Calculated properties

At the transition-state theory on rev-vdW-DF2//r²SCAN+rVV10 (no better than guessing on published processes) level, the initial uptake of methoxo(methyl)bis(methylcyclopentadienyl)hafnium after the inhibitor (dimethylamino)trimethylsilane (100 Pa; a full layer wherever it stays) on clean copper (111) versus OH-terminated amorphous SiO$_2$ (4.1 OH/nm²) (precursor pressure of 10 Pa) (remark: this method missed its lab check on sticking probabilities; first steps on ideal surfaces, not a film's selectivity; one patch of a glass that a learned potential made; the limits are for a further step that takes 1 s or no time; the reference surface relaxed to a lower form; the slab has a lower form; this approach missed its lab check on selectivity; uptake on Cu(111) may be too high; uptake on SiO2 is rough) shows a lower bound on the uptake rate on Cu(111) relative to that on SiO$_2$ at 150 °C, as log10 of 29.7, a lower bound on the uptake rate on Cu(111) relative to that on SiO$_2$ at 250 °C, as log10 of 24.3, an upper limit of the log10 uptake-rate ratio Cu(111)/SiO$_2$ at 150 °C of 38.0 and an upper limit of the log10 uptake-rate ratio Cu(111)/SiO$_2$ at 250 °C of 31.0.